Simulation summary

At the PET-OMat-S+D3(BJ) (machine-learned potential) level, cubic LiTiRuSb in No. 216 shows a frequency of the lowest Γ-point optical mode (negative values denote imaginary frequencies) of 205.9 1/cm.
At the DFT (r2SCAN) level, orthorhombic Ga2InAsSb2 in No. 44 (+3% strain applied along the [001] axis) shows a mean atomic volume of 29.1 A^3/atom.